DFT results

[LAK + Boltzmann transport with a constant mean free path] Al2BaGe2 (I4/mmm), r2SCAN-optimized geometry (remark: the same calculation in r2SCAN missed its lab check): apparent carrier density from the size of the mean Hall coefficient at 295 K = 0.454 ×10²² cm⁻³, Hall mobility at 295 K per nm of mean free path = 2.53 cm²/(V s)
[DD-PBE0] amorphous indium gallium oxide (In:Ga = 1:5 in atomic ratio) with interstitial hydrogen, electron chemical potential at the CBM, 32 sampled sites that can bind excess electrons (remark: a learned potential made the glass): share of sites whose stable charge is -1 = 75 %, share of sites whose stable charge is +1 = 25 %
[r²SCAN on r²SCAN+rVV10 geometries] clean α-Al2O3(0001) surface, intact adsorbed acetylacetone (enol), areal coverage of 0.73 per square nanometer (remark: at best metastable, as a reacted form is lower): shift of the vacuum level by the adsorbate (relative to the adsorbate-free surface) = -0.82 eV
[ωB97M-V//ωB97X-D3(BJ)] gas-phase dissociative ionization e⁻ + Hdmpd → CH3C(CH)CH3⁺ (rearranged) + CH3CCH2 + 2 e⁻, parent molecule: 2,4-dimethyl-1,3-pentadiene: thermochemical threshold energy at 0 K = 11.65 eV
[RPBE//r²SCAN+rVV10] Ru(0001) with 4.0×10¹⁴ cm⁻² F adsorbed on the terrace, etch step *RuO + *F → RuOF(g) (the Ru is an adatom, and takes F from the terrace), 1.01 nm² surface cell (remark: not checked against measurements; a higher saddle may lie on the way; its electronic state is in doubt; the open-shell product is less sure): overall barrier (largest rise from any state to a later one, desorption included) = 3.17 eV
[ωB97M-V//ωB97X-D3(BJ)] dissociation of SbBr2⁻ into SbBr and Br⁻ in the gas phase (remark: not checked against measurements; a ground state's spin is unsure): dissociation energy at 0 K = 1.31 eV
[r2SCAN] 4H-SiC (P63mc) with P on 1.56% of the Si sites (7.6×10²⁰ cm⁻³), periodic array of neutral dopants, site beside 4 C (quasi-cubic), at the undoped r2SCAN lattice, site symmetry 3m (remark: not checked against measurements; another form is close in energy, and other methods may prefer it): mean nearest-neighbor distance of P = 1.823 Å, shortest nearest-neighbor distance of P = 1.822 Å, longest nearest-neighbor distance of P = 1.825 Å, displacement of P from the lattice site = 0.00 Å, mean nearest-neighbor distance of the replaced atom in the undoped host = 1.885 Å, mean linear lattice strain if the cell were freed = -0.047 %
[r²SCAN ΔSCF] diamond cubic Si (Fd-3m), complex of substitutional Zn and substitutional Bi, charge -1, atom: Zn with 3 Si at 2.32 Å and 1 Bi at 2.65 Å, part of the defect (remark: such values missed their lab check, which had only other elements; one k-point can split like atoms by about 0.3 eV): core-level Zn 2p binding-energy shift (relative to Zn on Si's site at charge -2) = 0.66 eV, initial-state part of the Zn 2p shift (relative to Zn on Si's site at charge -2) = 0.49 eV, final-state (screening) part of the Zn 2p shift (relative to Zn on Si's site at charge -2) = 0.17 eV
[ωB97X-D3(BJ)] gaseous SnCl2(NMe2)⁻, singlet, anion of: dichloro(dimethylamido)tin: shortest Sn-Cl distance (center to ligand) = 2.467 Å, longest Sn-Cl distance (center to ligand) = 2.503 Å, Sn-N distance = 2.088 Å, Cl-Sn-Cl angle = 96 degrees, Cl-Sn-N angle = 95 degrees
[B2GP-PLYP-D3(BJ)//ωB97X-D3(BJ)] gaseous Mo(EtCp)⁻, septet, anion of: (ethylcyclopentadienyl)molybdenum (remark: the quintet is spin-contaminated, so the true gap may differ much): electronic energy of the quintet relative to the septet = 0.54 eV
[ωB97M-V//ωB97X-D3(BJ)] gas-phase dissociation MoCpBr → MoCp + Br (remark: not checked against measurements): bond dissociation energy at 0 K = 4.61 eV
[CCSD(T)//ωB97X-D3(BJ)] the gas-phase dissociative electron attachment e⁻ + MoCl2(NMe2) → MoCl2 + NMe2⁻ (remark: not checked against measurements): thermochemical threshold energy at 0 K = 3.00 eV